## NbPtAu (Cmcm, no. 63)
r²SCAN results
nearest-neighbour bond length d(Nb–Pt): 2.77 Å
Au–Au nearest-neighbor distance: 2.81 Å

## Y$_2$Fe$_3$Al$_{14}$ (P6$_3$/mmc, no. 194)
r²SCAN results
nearest-neighbour bond length d(Fe–Al): 2.52 Å
Al–Al nearest-neighbor distance: 2.55 Å
nearest-neighbour bond length d(Y–Al): 2.99 Å

## Zr2OsSi2 (P4/mbm)
r²SCAN results
Si–Si nearest-neighbor distance: 2.42 Å
nearest-neighbour bond length d(Os–Si): 2.46 Å
nearest-neighbour bond length d(Zr–Si): 2.69 Å

## GeMoO$_2$ (P2/c, no. 13)
r2SCAN+U results
nearest-neighbour bond length d(Ge–O): 2.12 Å
nearest-neighbour bond length d(Mo–O): 2.12 Å